## intermetallic ScMg2Pt (space group Cmcm, orthorhombic), (010) surface plane
r2SCAN meta-GGA results
surface energy: 0.95 J/m²

## lanthanum silver tin sulfide La3AgSnS7 (space group P63, hexagonal)
r2SCAN+rVV10 results
density: 5.09 g/cm³
energy above competing phases: -8 meV/atom
cohesive energy: 5.18 eV/atom
experiment: density 5.158 g/cm³ (hexagonal, calculated from lattice parameters)

## AgIn3As2Se2 (space group P-4m2), temperature: 300
Boltzmann equation in r2SCAN results
remark: without scattering by electrons
mean lattice thermal conductivity at 300 K by the Boltzmann equation in r2SCAN: 2.13 W/(m K)
lattice thermal conductivity in its worst direction at 300 K by the Boltzmann equation in r2SCAN: 1.20 W/(m K)
ratio of the best direction's lattice thermal conductivity to the worst's at 300 K by the Boltzmann equation in r2SCAN: 2.15

## calcium thulium sulfide CaTm2S4 (space group Pnma, orthorhombic)
r2SCAN meta-GGA results
shear modulus: 37 GPa
Young's modulus: 95 GPa

## Ca2GaPN4 (space group I-4, tetragonal)
G0W0@r2SCAN (with r2SCAN's spin-orbit coupling added) results
theoretical least direct gap by G0W0 with spin-orbit coupling: 5.73 eV
theoretical excess of the least direct gap over the band gap by G0W0 with spin-orbit coupling: 0.32 eV

## scheelite-type BaWO4 (space group I41/a)
r2SCAN meta-GGA results
density: 6.33 g/cm³
energy above competing phases: -91 meV/atom
cohesive energy: 6.44 eV/atom
experiment: density 6.35 g/cm³ (tetragonal)

## intermetallic Hf2VAl3 (space group R-3m, rhombohedral)
DFT (PBEsol) results
energy of formation: -0.37 eV per atom

## Gd2Cu (space group I4/mmm)
r2SCAN meta-GGA results
energy of formation: -0.11 eV per atom